Task: estimate the LDA result for Si3Ge9N16 in P1.
Answer: enthalpy of mixing ΔH_mix from the P31c end members Ge₃N₄ and Si₃N₄ -0.119 meV atom⁻¹